First-principles data

Pt<sub>2</sub>SnSTe<sub>5</sub> (Cm, monoclinic) by HSE06+D3(BJ) → mean density of states in a window of roughly ±0.4 eV centred on E<sub>F</sub> 0.190 states/eV per atom
Pt3Cu2 (P4/m), neutral Cu vacancy, 30-atom cell, Pt-rich by r2SCAN+SOC (remark: doubtful: it includes the strain energy of another functional's geometry) → defect formation energy 1.08 eV
Ca2PdAl3 (P63/mmc), (10-10) surface, 4.8 Å film by HSE03 (remark: doubtful: it includes the strain energy of another functional's geometry) → surface energy σ 0.87 J m⁻²
BaGeOsO<sub>6</sub> (P312, trigonal), (11-20) face, 10.3 Å thick by GGA-PBEsol → CBM depth below vacuum 5.04 eV
TiPdIn (P-62m) by LAK → calculated band gap 0.00 eV
Ga3Al2N2As3 (R3m), (11-20) surface, 3.7 Å film by GGA-PBEsol → valence band maximum below the vacuum level 5.56 eV
Ac2S2Te (P-3m1), (10-11) surface, 11.1 Å film by r2SCAN+SOC → surface energy σ 0.92 J m⁻²
SnAg<sub>6</sub>Sb (Pmm2, orthorhombic) by r²SCAN → mean density of states in a window of roughly ±0.4 eV centred on E<sub>F</sub> 0.240 states/eV per atom, alloy formation enthalpy from the Pmmn parent compounds Ag<sub>3</sub>Sn and Ag<sub>3</sub>Sb 0.958 meV atom⁻¹
InSc<sub>3</sub>O<sub>2</sub> (Pmmn, orthorhombic), substitutional Cd impurity at the In site, site fraction 1/4 by r2SCAN+D3(BJ) → mean density of states in a window of roughly ±0.4 eV centred on E<sub>F</sub> 0.289 states/eV per atom
zircon-type thulium vanadate, (110) face, 5.0 Å thick by GAM → maximum local spin moment 1.587 μ_B
Zr3TaS8 (R-3m) by r2SCAN+D3(BJ) → cell parameter a 7.180 Å, lattice parameter c 17.83 Å, ρ<sub>calc</sub> 4.451 g/cm³, mean nearest-neighbour distance 2.503 Å, mean spacing of neighbouring layers 5.943 Å
Al<sub>2</sub>IrLa (R3m, rhombohedral) by r²SCAN → V/N 22.0 Å³/atom
GeNO<sub>2</sub> (Pm, monoclinic), substitutional Ga impurity at the Ge site (site 2 of 2), site fraction 1/8 by rVV10 → total spin moment m<sub>s</sub> of the cell 1 μ_B, maximum local spin moment 0.313 μ_B
GaMn<sub>8</sub>Zr<sub>3</sub> (P3m1, trigonal), neutral Mn vacancy (next to 6 Mn), 36 atoms per supercell by r²SCAN → mean density of states in a window of roughly ±0.4 eV centred on E<sub>F</sub> 0.986 states/eV per atom, spin polarization near the Fermi level 8.70 %
IrCoPtAl (P4mm) by r2SCAN+rVV10 → mean density of states in a window of roughly ±0.4 eV centred on E<sub>F</sub> 0.571 states/eV per atom, spin polarization near the Fermi level -45.57 %, maximum local spin moment 2.186 μ_B
IrV<sub>7</sub> (I4/mmm, tetragonal), substitutional Mn impurity at the vanadium site (site 2 of 3), site fraction 1/28 by r²SCAN → substitution energy E<sub>sub</sub> -0.05 eV
Al<sub>7</sub>P<sub>4</sub>Sb<sub>3</sub> (R3, rhombohedral) by vdW-DF2 → calculated band gap 1.59 eV
Ca2CuO3 (Immm), Hf substituting for Ca, 1 in 10 by HSE → mean density of states in a window of roughly ±0.4 eV centred on E<sub>F</sub> 0.138 states/eV per atom
Y2PdGa (Fm-3m), (110) surface, 12.4 Å film by r²SCAN → mean nearest-neighbour distance 2.902 Å, slab thickness between the outermost nuclei 10.21 Å, separation of the closest pair of atoms 2.797 Å
Bi<sub>4</sub>AuPd (P2<sub>1</sub>/c, monoclinic), (010) face, 13.6 Å thick by OFR2 → work function φ 4.04 eV
Sn<sub>2</sub>Hf<sub>3</sub>S<sub>3</sub>Se<sub>7</sub> (P3m1, trigonal), neutral Se vacancy (site 5 of 7), 45 atoms per supercell by DSH → calculated largest spacing between adjacent energy levels near the Fermi level 1.323 eV, calculated E<sub>LUMO</sub> − E<sub>HOMO</sub> 1.323 eV
Hf<sub>4</sub>MgS<sub>8</sub> (C2/m, monoclinic), neutral antisite Mg on the Hf sublattice (site 1 of 2), 26-site supercell, all Δμ = 0 relative to the elemental phases by DFT-LDA (remark: doubtful: it includes the strain energy of another functional's geometry) → defect formation energy 0.98 eV
CaBa<sub>8</sub> (I4/mmm, tetragonal), (100) face, 12.8 Å thick by vdW-DF-cx → work function φ 0.52 eV
Ca4Cu3Al (Pmm2), neutral Al vacancy, 32-atom cell by optB88-vdW → mean density of states in a window of roughly ±0.4 eV centred on E<sub>F</sub> 0.666 states/eV per atom
MgB<sub>4</sub> (magnesium tetraboride) (Pnma, orthorhombic), substitutional O impurity at the B site (5-fold site), site fraction 1/32 by GGA-PBEsol → cell parameter a 5.391 Å, cell length b 4.330 Å, lattice parameter c 7.557 Å, average of the 5 shortest interatomic distances from the doping site 1.921 Å, ΔV<sub>atom</sub>/V<sub>atom</sub> -0.132 %
Sn<sub>6</sub>CuLa<sub>2</sub> (Amm2, orthorhombic), (010) face, 8.9 Å thick by MS-PBEl → calculated band gap 0.00 eV
Ni<sub>3</sub>Pt<sub>4</sub>Fe<sub>2</sub> (C2/m, monoclinic), neutral antisite Fe on the Ni sublattice (next to 4 Fe and 8 Pt), 36-site supercell, all Δμ = 0 relative to the elemental phases by r²SCAN → defect formation energy -0.17 eV
Ag<sub>3</sub>Au<sub>2</sub>Mg<sub>2</sub> (C2/m, monoclinic) by r²SCAN → mean density of states in a window of roughly ±0.2 eV centred on E<sub>F</sub> 0.253 states/eV per atom
Sn<sub>2</sub>CdPbTeSe<sub>3</sub> (Pmmm, orthorhombic) by MS-PBEl → formation energy from the elements -0.36 eV/atom
Ti<sub>3</sub>Si<sub>5</sub>C<sub>8</sub> (P3m1, trigonal) by mBEEF (remark: doubtful: it includes the strain energy of another functional's geometry) → formation energy from the elements -0.22 eV/atom
V<sub>5</sub>S<sub>4</sub> (I4/m, tetragonal), substitutional Cl impurity at the S site, site fraction 1/12 by r²SCAN → cell parameter a 8.937 Å, lattice parameter c 3.172 Å, average of the 6 shortest interatomic distances from the doping site 2.464 Å, ΔV<sub>atom</sub>/V<sub>atom</sub> 0.288 %
CoTe (cobalt(II) telluride) (P4/nmm, tetragonal), substitutional Ga impurity at the Co site, site fraction 1/16 by PBEsol+DMFT → maximum PM-phase persistent d-shell moment 0.327 μ_B, maximum instantaneous local moment of a d shell 1.453 μ_B